Computed values

With r2SCAN meta-GGA, we obtain for orthorhombic NiPY₂ in Amm2 an elastic constant (C44) of 54.9 GPa, an elastic constant (C55) of 64.7 GPa and an elastic constant (C66) of 71.2 GPa.
Calculations on Nb2VPd9 in P4/mmm with r2SCAN meta-GGA yield a mean Bader charge (Nb) of 1.49 e, a mean Bader charge (V) of 1.17 e and a mean Bader charge (Pd) of -0.46 e.
Calculations on WMo2Te6 in P-6m2 with r2SCAN+SOC yield a valence spin splitting of 530 meV.
Calculations on holes in the valence band of tetragonal B₂GaMg₂Rh₅ in P4/mbm with r2SCAN+SOC (remark: The undoped crystal's own electrons and holes change the coefficient by 10 μV/K or more up to 10²¹ per cm³ at 300 K, up to 10²¹ at 600 K and up to 10²¹ at 900 K, and the second set's often at heavier doping and lower temperature too. Those values hang on the overlap, and on giving electrons and holes the same relaxation time. r2SCAN can close a real gap) yield a Seebeck coefficient at 300 K (doping 1e+21 per cm³) of 9 μV/K.
With r2SCAN meta-GGA, we obtain for tetragonal Al₄TiV₂ in I4/mmm an energy above hull of 71 meV/atom.
Calculations on monoclinic Ba₆I₃IrSe₂ in C2/m with r2SCAN+rVV10 yield a volume of 40 Å³/atom.
With r2SCAN meta-GGA, we obtain for the 193Ir Mössbauer spectrum of Ba8IrPd3 in C222 a quadrupole splitting (Ir) of 0.36 mm/s, a field gradient Vzz (Ir) of 2.32 ×10²¹ V/m² and a field gradient's asymmetry (Ir) of 0.15.
Calculations on a vacancy on the oxygen sublattice complexed with fluorine incorporated on the oxygen sublattice (VO–FO) in rhombohedral perovskite lanthanum aluminate with HSE06 hybrid DFT yield a transition level above valence band (+3/+2) of 3.44 eV, a transition level below conduction band (+3/+2) of 2.02 eV, a transition level above valence band (+2/+1) of 3.76 eV and a transition level below conduction band (+2/+1) of 1.70 eV.
Calculations on the P2₁ HfZrO₄(102̄) [ferroelectric hafnia (210)]/Cmc2₁ Bi₂SiO₅(100) heterointerface with r2SCAN+rVV10 with HSE06 band edges (remark: this method missed its lab check) yield a conduction offset (film less substrate) of 1.84 eV.
With r2SCAN meta-GGA, we obtain for tetragonal CsF₅HgRb₂ in I4/mcm a field gradient Vzz (Hg) of -16.3 ×10²¹ V/m², a field gradient's asymmetry (Hg) of 0.00, a quadrupole coupling size (Hg) of 153 MHz and a highest NQR line (Hg) of 76.5 MHz.
With r2SCAN+SOC, we obtain for V2O3 in Pbca a magnetic anisotropy constant of 0.33 MJ/m³ and a magnetic anisotropy energy of 0.051 meV per magnetic atom.
Calculations on Fm-3m PbSe(110) on F-43m InAs(110) with r2SCAN+rVV10 with HSE06 band edges yield a conduction offset (film less substrate) of -0.02 eV.
Calculations on Ca8InGa2 in C2/m with r2SCAN meta-GGA yield a field gradient Vzz (In) of 5.36 ×10²¹ V/m², a field gradient's asymmetry (In) of 0.46, a quadrupole coupling size (In) of 100 MHz and a highest NQR line (In) of 16.4 MHz.
With r2SCAN+rVV10, we obtain for a substitutionally disordered alloy of Mg₀.₅Mn₀.₅Se in P6₃mc a mean sizes of spin moments in atomic spheres (Mn) of 4.28 μB.
With r2SCAN+rVV10, we obtain for Fm-3m NiSi2(111) on Fd-3m Si(111) an interface dipole of 0.07 eV.
Calculations on the R3̄m Bi₂GeTe₄(0001)/P2₁/c As₂S₃(010) heterointerface with r2SCAN+rVV10 with HSE06 band edges (remark: this method missed its lab check) yield a conduction offset (film less substrate) of -1.53 eV.
Calculations on orthorhombic Sc₇Zr₂ in Cmcm with r2SCAN meta-GGA yield an electrons outside the atoms per formula unit of 0.41.
With r2SCAN+rVV10, we obtain for Ca3PI3 in I4132 (at 300 K) a lattice thermal conductivity of 1.4 W/(m K), a lattice thermal conductivity in 100 nm grains of 0.92 W/(m K) and a lattice thermal diffusivity of 1.2 mm²/s.
Calculations on KNa2BO3 in Pmmn (at 300 K) with r2SCAN meta-GGA yield a four phonon percent of heat carrying phonons scattering of 17 and a tunnelling percent of conductivity of 15.
With HSE06+SOC, we obtain for monoclinic As₄Ba₃Si₂ in C2/c a undoped conductivity over relaxation time (best conducting, 600 K) of 3.5e-05 ×10¹⁸ per Ω m s, a undoped conductivity over relaxation time (second, 600 K) of 3.2e-05 ×10¹⁸ per Ω m s and a undoped conductivity over relaxation time (third, 600 K) of 1.1e-05 ×10¹⁸ per Ω m s.
With r2SCAN+rVV10, we obtain for MgHg3Br8 in R-3m a quadrupole coupling size (Hg) of 29.5 MHz and a highest NQR line (Hg) of 14.8 MHz.
With r2SCAN meta-GGA, we obtain for tetragonal Fe₂GaV in P4/mmm a Neel temperature of 754 K, a mean field temperature of 1050 K, a Curie Weiss temperature of 797 K, a magnon bandwidth of 538 meV and a fastest magnon speed of 29 km/s.
Calculations on the Mössbauer hyperfine parameters of 197Au in hexagonal AuCMn₂ in P6₃/mmc with r2SCAN meta-GGA yield a quadrupole splitting (Au) of -1.71 mm/s, a field gradient Vzz (Au) of -16.2 ×10²¹ V/m² and a field gradient's asymmetry (Au) of 0.00.
With r2SCAN meta-GGA, we obtain for UFe5Si3 in P4/mmm a mean Bader charge (U) of 1.47 e, a mean Bader charge (Fe) of 0.00 e and a mean Bader charge (Si) of -0.48 e.
With r2SCAN meta-GGA, we obtain for orthorhombic FePd₃Pt₂ in Cmmm a field gradient Vzz (Pt) of 2.07 ×10²¹ V/m² and a field gradient's asymmetry (Pt) of 0.76.
Calculations on N on O's site in amorphous Al3O3N with HSE06 hybrid DFT (remark: this method failed its lab check in oxides; a learned potential made the glass) yield a standard deviation over sites of the transition level above valence band (0/-1) of 0.24 eV.
Calculations on I-42d CuInS2(110) on P-4m2 CdZnTe2(100) [zincblende (110)] with r2SCAN+rVV10 with HSE06 band edges (remark: this method missed its lab check) yield a valence offset (film less substrate) of -0.05 eV and a conduction offset (film less substrate) of -0.39 eV.
Calculations on orthorhombic In₄IrLa in Cmcm with r2SCAN meta-GGA yield a quadrupole coupling size (Ir) of 148 MHz and a highest NQR line (Ir) of 77.0 MHz.
Calculations on monoclinic S₄TaV in P2/m with r2SCAN+SOC yield an orbital moments (spins along [1 0 0.54], V) of -0.018 μB and an orbital moments (spins along b, V) of -0.023 μB.
Calculations on Cs3Er2PuS6 in C2/m with r2SCAN+rVV10 yield a sizes of spin moments without 4f moments (with spin-orbit coupling, Pu) of 4.55 μB and a net spin moment without 4f moments (with spin-orbit coupling) of 4.85 μB per formula unit.
With DD-RSH-CAM, we obtain for N vacancy in Ca4PdN2 in Cmcm (remark: further charges may be stable) a transition level above valence band (+2/+1) of 0.14 eV and a transition level below conduction band (+2/+1) of 0.58 eV.
With r2SCAN meta-GGA, we obtain for monoclinic B₂LaLiO₆Rb₂ in P2₁/c (for T = 300 K) a four phonon percent of heat carrying phonons scattering of 8 and a tunnelling percent of conductivity of 32.